| crystal | symmetry | case | functional | remark | isotropic ⁶⁷Zn hyperfine coupling a [MHz] | axial ⁶⁷Zn hyperfine coupling b (A∥ = a + 2b) [MHz] |
|---|---|---|---|---|---|---|
| wurtzite ZnO | P63mc | Cu on Zn's site, charge +1, spin 1, about C1 symmetry, nucleus: Zn with 4 O at 1.95 to 2.04 Å, 3.21 Å from the atom with the most spin, mean of 3 alike | PBEsol on HSE06 geometries | the isotropic part lacks core polarization | -2.72 | -0.51 |